Computed values

1. gas-phase reaction Sb(NEtMe)3 → Sb(NHMe)(NEtMe)2 + C2H4: PBE0-D3(BJ) absolute value of the TS imaginary frequency 875 cm-1, TS C-H bond distance (cleaving bond) 1.735 Å, TS N-C bond distance (cleaving bond) 1.536 Å, d(N-H) of the forming bond in the transition state 1.133 Å